Calculated properties

compound & space group & experiment & method & result \\
\hline
Cs2NaMoF6 & Fm-3m & - & r2SCAN+U & electron DOS effective mass 13 m_e; conduction-band effective DOS at 300 K 1.1e+21 cm⁻³; energy separation to the next conduction band of the same spin 0.00 eV; opposite-spin CB edge relative to the overall CB minimum 0.00 eV; hole effective mass 17 m_e; valence-band density-of-states effective mass 23 m_e \\
PbAu2S4 & I4_1/a & - & r²SCAN & ΔE_hull 12 meV/atom; E_coh 3.32 eV per atom; ρ_calc 7.73 g cm⁻³; formation energy per atom including spin-orbit coupling -0.228 eV per atom \\
C12H13O9Rb & P-1 & - & r2SCAN+rVV10 & hydrostatic pressure coefficient of the energy gap -73.2 meV/GPa; calculated volume deformation potential of the band gap a_V 1.51 eV; calculated change in the smallest direct energy gap per unit volumetric strain 1.38 eV; incompressibility K 20.7 GPa \\
UPCl10 & P-1 & - & r2SCAN+rVV10 & ΔE_hull 0.0 meV/atom; E_coh 3.36 eV per atom; ρ_calc 3.13 g cm⁻³; formation energy per atom including spin-orbit coupling -1.485 eV per atom \\
TiV2Mn3 & P4/mmm & - & r²SCAN & Bader partial charge averaged over Ti sites 1.10 e; Bader partial charge averaged over V sites 0.61 e; Bader partial charge averaged over Mn sites -0.77 e \\
KCoZrS3 & Cmcm & - & r²SCAN & net magnetization 0.0 μB/atom \\
Li6TeO6 & R-3 & - & r2SCAN shifted to the HSE06 gap & long-wavelength index of refraction 1.69; ε_∞ 2.87; n(589 nm) 1.71; optical birefringence (λ → ∞) 0.003; birefringence Δn at 589 nm 0.004; Abbe number (ν_d) 49 \\
sarcopside-type Ni3(PO4)2 & - & - & r2SCAN+U & average QTAIM atomic volume of Ni 9.2 Å^3; average QTAIM atomic volume of P 2.8 Å^3; average QTAIM atomic volume of O 13.2 Å^3 \\
Rb3NaCe2Te6 & C2/m & - & r2SCAN shifted to the HSE06 gap + SOC & calculated offset of the absorption onset above the band gap 0.08 eV; threshold energy for direct absorption of 10 per micrometer 1.66 eV; absorption coefficient at 589 nm from direct transitions 27 per μm; ideal solar conversion efficiency of a 0.5 micron thick PV cell without phonon-assisted absorption 31.2 % \\
CoSn(PO4)2 & P2_1/m & - & r2SCAN+U shifted to the HSE06 gap & long-wavelength index of refraction 1.73; ε_∞ 2.98; n(589 nm) 1.75; optical birefringence (λ → ∞) 0.018; birefringence Δn at 589 nm 0.018; Abbe number (ν_d) 50 \\
NaBiMoReO8 & I-4 & - & HSE06 & calculated E_gap 1.6 eV \\
Gd2O3 & R-3c & Gd2O3 (cubic C-type, Ia-3): bulk modulus = 188 GPa (pressure derivative fixed at 4) & r²SCAN & bulk modulus 137 GPa \\